r2SCAN+rVV10 run on OH-terminated α-cristobalite SiO2(101) with 4.9 single Si-OH groups per nm², band of the O-H stretch of weakly hydrogen-bonded OH bonded to Si (the 2nd highest in wavenumber of 3 such; one mode per cell) at the reacting site after the step Hf-O-H* + HfCl4 → Hf-O-HfCl3* + HCl (earlier: HfCl4 binds at O-H and loses Cl as HCl, then H2O replaces the grafted group's Cl with OH, releasing HCl (three times)), cell area 1.6 nm² (remark: such values missed their lab check in r2SCAN+rVV10; the product may have lower forms; rough for a hydrogen-bonded group) finished: fundamental frequency in the Morse oscillator model = 3497 1/cm
PBEsol on rescaled r2SCAN geometries run on aluminium in Fm-3m, No. 225, He–vacancy complex, p(He) = 1 bar, vacancies in thermal equilibrium, compound formation neglected (remark: not checked against measurements) finished: log₁₀ ceq (dissolved He atoms per host atom, T = 100 °C) = -29.4, log₁₀ ceq (dissolved He atoms per host atom, T = 400 °C) = -18.9, log₁₀ ceq (dissolved He atoms per host atom, T = 800 °C) = -14.0
scalar-relativistic MP2 run on isolated Re⁰–Ir⁰ atom pair, lowest-lying state found, central collision (b = 0), energy in the centre-of-mass frame (remark: not checked against measurements; lacks spin-orbit coupling, which matters here; less sure, as one determinant describes the pair poorly) finished: turning-point distance for a collision energy of 100 eV = 1.213 Å
rev-vdW-DF2 run on single Sn adatom on clean RuAl(110) finished: d_min(adatom–Ru) at the saddle point of the lowest-energy hopping path = 2.58 Å, elevation above the unadsorbed surface's outermost atom at the activated state of the easiest hop = 2.30 Å, Bader charge at the transition state of the lowest-barrier hop = 0.25 e, absolute value of the Hirshfeld-projected spin moment on the adatom, easiest-hop TS = 0.00 Bohr magnetons
rev-vdW-DF2 run on dissociation of adsorbed IrF6 into adsorbed IrF5 and F on B-precovered Ir(111) (21.3 B atoms per nm²), surface cell area 1.03 nm² (remark: this method missed its lab check on clean surfaces' barriers; the surface itself rearranges; the search may have missed a lower arrangement of the layer; it binds differently on the clean surface) finished: TS energy shift, covered minus clean surface, gas-referenced = -2.66 eV
r2SCAN+rVV10//rev-vdW-DF2 run on CH3CH2OH on Ru(0001) in the presence of preadsorbed acac (2.5 ligands/nm²), 1.59 nm² cell, acac: acetylacetonate (remark: the same calculation in rev-vdW-DF2 missed its lab check on clean surfaces) finished: adsorption energy E_ads (negative = bound) = -1.07 eV
HSE06 ΔSCF on r2SCAN geometries run on amorphous Ga-Zn mixed oxide with a molar Ga-to-Zn ratio of 2:1, O atom (neighbours Ga at 1.83 Å (which has 4 O), Ga at 1.85 Å (4 O), Zn at 1.97 Å (4 O); 3.06 Å from the defect) at an O vacancy (charge +2; the missing O was bonded to 3 Ga; nearest metals Ga at 2.7 Å, Ga at 2.7 Å, Ga at 3.3 Å, Zn at 3.3 Å and Ga at 3.3 Å) (remark: not checked against measurements; a learned potential made the glass; without the cell's charged background, about 0.2 eV higher per unit of positive charge) finished: O 1s XPS binding energy shift vs. the mean over O atoms in the defect-free film = 0.46 eV
HSE06 on r2SCAN geometries run on amorphous Ga2O3, O atom (bonded to 3 Ga; 2.77 Å from the defect) at an O vacancy holding one H (charge +1; as H on metal; the missing O was bonded to 3 Ga; nearest metals Ga at 2.0 Å, Ga at 2.0 Å, Ga at 2.2 Å, Ga at 3.1 Å and Ga at 3.3 Å) (remark: such values missed their lab check; a learned potential made the glass) finished: C_Q(¹⁷O) = 5.85 MHz
RPBE on rescaled r2SCAN geometries run on scandium trialuminide in Pm-3m, No. 221, unsupported (111) film with a thickness of 3.07 nm, made, 13 atomic planes, ordered array of 3.5 O adatoms per nm² on the upper surface, at 300 K, current flow in the [1-21] direction (remark: not checked against measurements) finished: conductance per unit width in the ballistic limit (Fermi energy shifted by -0.2 eV) = 15.1 G₀/nm, conductance per unit width in the ballistic limit (Fermi energy shifted by -0.1 eV) = 14.5 G₀/nm, conductance per unit width in the ballistic limit (Fermi energy shifted by +0.1 eV) = 13.7 G₀/nm, conductance per unit width in the ballistic limit (Fermi energy shifted by +0.2 eV) = 14.0 G₀/nm
harmonic transition-state theory on optB88-vdW//rev-vdW-DF2 run on reaction chd* → cyclo[CH2CHCHCHCHCH]* + H* on Rh(111) precovered with 2.5 Me-amd per nm², 1.57 nm² cell, Me-amd: N,N'-dimethylacetamidinate, chd: 1,3-cyclohexadiene (remark: the same calculation in rev-vdW-DF2 missed its lab check on clean surfaces' barriers; any barrier to entering the layer is left out; may be too fast, as any rise to the separated fragments isn't counted) finished: log10(sr) at 300 °C, with sr the reactive sticking coefficient without blocking by the layer = 0.0
r2SCAN+rVV10 run on rock salt-type ZnO:Na,Y (16.7% Na, 16.7% Y, relative to all cations), σ = 0, single SQS configuration, Zn32Na8Y8O48 (remark: not checked against measurements) finished: lattice parameter a = 4.422 Å
r2SCAN+rVV10 run on Si(100)-(2×1):F with one F on each dimer atom, etch step Cl(g) → Cl (on the site's own Si), with the surface's Si-Si parted (the first reaction of Cl• near the Si-Si dimer bond of (*Si)2(*SiF)SiF), 1.18 nm² surface cell (remark: not checked against measurements; the path was followed in a higher electronic state; without the halogen atom's spin-orbit coupling) finished: ΔE from the separated reactants to the product = -1.92 eV
r2SCAN+rVV10 run on cerium-doped wurtzite Zn0.67Mg0.33O (4.17% of the cation sites) with 4.17% compensating cation vacancies, fully relaxed, one Zn28Mg16Ce2O48 SQS, uniform switching through the layered hexagonal (P6_3/mmc) structure (remark: not checked against measurements) finished: polarisation switching barrier = 32.2 meV per formula unit, ΔE between final and initial polarization states, E_final − E_initial, with dopants kept on their original sites = -8.6 meV per formula unit, spontaneous polarisation along c, taken as half the switched charge = 70.1 μC/cm²
r2SCAN+rVV10 run on tungsten(IV) selenide in P6_3/mmc, No. 194, 2H polytype, pure shear stress on the (0001) plane in the [1-100] direction finished: volume strain εV under 6.1% applied shear strain = 0.8 %, volume strain εV under 7% applied shear strain = 1.0 %, volume strain εV under 10.5% applied shear strain = 1.1 %
r2SCAN+rVV10 + harmonic transition-state theory on rescaled rev-vdW-DF2 geometries and vibrations run on S out-diffusion at the Si/Ti-terminated Ti5Si3(0001) surface, 2.1 S atoms/nm², from the lowest-energy site at a depth of 2.15–4.3 Å to the lowest-energy site within 2.15 Å below the surface (remark: not checked against measurements; the slab may have a lower magnetic state) finished: log₁₀[k(200 °C)/s⁻¹] = -29.0, log₁₀[k(300 °C)/s⁻¹] = -21.7, log₁₀[k(400 °C)/s⁻¹] = -16.6
r2SCAN+rVV10 run on (001)-oriented ferroelectric PbZr0.5Ti0.5O3 film (P4mm) sandwiched between short-circuited nickel-terminated NiAl(001) electrodes, 17 cation planes thick, ending in PbO, ordered alloy, CsCl-type NiAl strained to fit the film, abrupt single-domain model, planes counted from the interface that the polarization points away from (remark: not checked against measurements) finished: layer-projected DOS at the Fermi energy, cation layer 7 = 1.5e-06 per eV per cation, layer-projected DOS at the Fermi energy, cation layer 8 = 1.8e-06 per eV per cation, layer-projected DOS at the Fermi energy, cation layer 9 = 3.3e-06 per eV per cation, layer-projected DOS at the Fermi energy, cation layer 10 = 1.9e-06 per eV per cation, layer-projected DOS at the Fermi energy, cation layer 11 = 3.8e-05 per eV per cation, layer-projected DOS at the Fermi energy, cation layer 12 = 5.2e-05 per eV per cation
r2SCAN meta-GGA run on α-gallium(III) nitride, defect pair of a vacant Ga site and a S-for-N substitution (VGa–SN), charge -2, Cs symmetry, local vibrational mode: the highest of 4, mainly a stretch of Ga-S, in a phonon gap (remark: its lab check passed, but had no case like this) finished: harmonic frequency shift Δω for ³⁴S relative to ³²S at the defect's sulfur site = -3.7 1/cm
ωB97M-V/SMD//B3LYP-D4 run on HF/H3O⁺ pathway for Si–O cleavage of the SiO_xN_y model cluster Si(OH)3-OSi(NH2)3 in water, 1 M pre-complexed etchant, +3 explicit H2O, associative route (remark: this method missed its lab check) finished: free energy of activation ΔG_act (25 °C, max. rise from reactants or any prior minimum) = 29.8 kJ mol⁻¹, decadic logarithm of the Eyring–Polanyi rate per bond in s⁻¹ at 25 °C with the pre-formed etchant complex at 1 mol dm⁻³ = 7.6
rev-vdW-DF2 run on atomic H adsorbed on Ni/Si-terminated NiSi(111) precovered with 1.3 iPr-amd per nm², 1.54 nm² cell, iPr-amd: N,N'-diisopropylacetamidinate finished: smallest bond length between H of the adsorbate and Si of the surface = 1.51 Å
TASK run on V_O with added H near the a-HfO2/a-Al2O3 interface, 5.0 Å deep in a-Al2O3, measured from interface 1 (remark: one site in one model; a metastable level in HSE06; the glass itself may hold the carrier; the passivant doesn't stay bonded at the defect; includes a wider rearrangement of the stack; an unsure charge correction; its depth differs with its charge; the same calculation in HSE06 missed its lab check) finished: trap energy ET − EV for the +3/+2 transition, with respect to the a-HfO2 valence band = 5.18 eV
HSE06 hybrid DFT run on α-Al2O3 in R-3c, Li on Al's site, charge -1, spin 1/2, about C1 symmetry, nucleus: O with 3 Al at 1.80 to 1.86 Å and 1 Li at 2.23 Å, 2.69 Å from the atom with the most spin finished: ¹⁷O HFC principal value Aii (lowest in magnitude) = 0.75 MHz, intermediate-magnitude principal value of the ¹⁷O hyperfine tensor = 0.80 MHz, largest-magnitude principal value of the ¹⁷O hyperfine tensor = -13.5 MHz, core-polarisation term of the isotropic ¹⁷O HFCC = 3.63 MHz
RPBE on rescaled r2SCAN geometries run on platinum in Fm-3m, No. 225, I–vacancy complex, vacancies in thermal equilibrium, HI and H2 partial pressures of 1 bar each, neglecting compound formation (remark: not checked against measurements; run without spin, though r2SCAN would give the crystal moments) finished: log₁₀ ceq (dissolved I atoms per host atom, T = 100 °C) = -39.5, log₁₀ ceq (dissolved I atoms per host atom, T = 400 °C) = -23.8, log₁₀ ceq (dissolved I atoms per host atom, T = 800 °C) = -16.5
r2SCAN meta-GGA run on cubic boron monoarsenide, Ti-for-B substitution (TiB), μ_tot(q = +1) = 0 μB, μ_tot(q = 0) = 1 μB, q = 0 in a metastable atomic configuration (remark: it has rearranged away from the named sites; this method missed its lab check) finished: donor level (+/0) above Ev = 0.62 eV, donor level (+/0) below Ec = 0.75 eV
HSE06 hybrid DFT run on wurtzite zinc(II) oxide, Cr-for-Zn substitution (CrZn), most favourable atomic arrangement for each defect charge (remark: not checked against measurements) finished: double donor level (2+/+) above Ev = 1.48 eV, d(ET − EV)/dp, +2/+1 level = -23 meV/GPa, ∂(E_CBM − ε(+2/+1))/∂P = 39 meV/GPa
HSE06 hybrid DFT run on InAl3As4 in P-43m, Pt on In's site, an ordered alloy (remark: a charge may not be stable) finished: lowest stable charge state q = -3 e
HSE06 on r2SCAN geometries run on amorphous multicomponent oxide with In, Ga and Zn cations in a mole ratio of 1:1:2, In atom (bonded to 4 O; 3.88 Å from the defect) at interstitial H (charge +1; as a hydroxyl; nearest metals Zn at 2.3 Å, Zn at 2.4 Å, Ga at 2.8 Å, Zn at 3.1 Å and Ga at 3.2 Å) (remark: such values missed their lab check, which had only other elements; a learned potential made the glass; the sign means little, as η is near 1) finished: C_Q(¹¹⁵In) = -188 MHz
HSE06 on r2SCAN geometries run on Ge-substituted cubic BN (F-43m) ([Ge] = 1.3×10²¹ cm⁻³, 1.56% of N sites), periodic impurity array (q = 0), undoped r2SCAN latt. params., site sym. 3m, w/o SOC (remark: not checked against measurements; another form is close in energy, and other methods may prefer it) finished: calculated mean energy of the second-lowest minority-spin Ge p level in the gap (above the valence band edge) = 3.54 eV, calculated bottom of the second-lowest minority-spin Ge p level in the gap (above the valence band edge) = 3.26 eV, calculated top of the second-lowest minority-spin Ge p level in the gap (above the valence band edge) = 3.78 eV, filling of the second-lowest minority-spin Ge p level in the gap = 0.0 %, share on Ge of the second-lowest minority-spin Ge p level in the gap = 36 %
rev-vdW-DF2 on r2SCAN+rVV10 geometries run on non-crystalline SiCN hydrogenated to 21 at.% H (cell formula Si46N32C26H28), reaction Si-H + H2 → Si-H + H2 of one molecule with one Si-H bond, at the bond with the lowest-energy activated complex found (remark: barely checked against measurements; the glass is a bond-switching model; this glass's gap and easiest reactions may be those of defects; probably about 0.2 eV too low, to judge by coupled cluster on molecules) finished: activation barrier ΔE‡ referenced to the molecule's most stable precursor state at the bond = 2.29 eV
DFT (PBEsol) run on wolfram in Im-3m, No. 229, substitutional Cr (W site) at the mixed-character 1/2⟨111⟩ dislocation with 71° between line and Burgers vector, dislocation with b = 1/2⟨111⟩ lying along ⟨111⟩ in the (110) slip plane, defect–image distance 8.2 Å along the line (remark: the same calculation in r2SCAN missed its lab check) finished: Eb to the dislocation, positive if attractive = 0.94 eV
LAK ΔSCF on r2SCAN geometries run on amorphous multicomponent oxide with In, Ga and Zn cations in a mole ratio of 1:3:2, In atom (with a share of the trapped electrons; neighbours O at 2.07, 2.13 and 2.18 Å; nearest metal Zn at 2.80 Å; 1.58 Å from the defect) at an O vacancy (charge 0; the missing O was bonded to 1 In, 2 Ga and 1 Zn; nearest metals In at 1.6 Å, Ga at 2.0 Å, Zn at 2.1 Å, Ga at 2.2 Å and Zn at 3.6 Å) (remark: not checked against measurements; a learned potential made the glass) finished: In 3d XPS binding energy shift vs. the mean over In atoms in the defect-free film = -0.59 eV
HSE06-D3(BJ) on r2SCAN+rVV10 geometries run on van der Waals heterostructure of monolayer WSe2 on polar monolayer Ga2Se3 (α-In2Se3 structure), 2×2/√3×√3 supercell rotated by 30°, polar layer strained to match, change as the dipole flips from pointing away from WSe2 to pointing toward it (remark: not checked against measurements) finished: change in the electrostatic potential step ΔV (vacuum above minus vacuum below) = 2.502 V
rev-vdW-DF2 run on bare MgO(100), ordered monolayer of the alcohol C8H18O (R-OH → RO* + H*, R = octyl, H* on a surface anion), 4.55 molecules per nm², 2 per cell (remark: this kind of calculation missed its lab check; such changes were mostly too negative; protons moved, so the layer isn't quite the equation's product) finished: coating-induced work function change Δφ from the vacuum level shift under flat-band conditions = 0.03 eV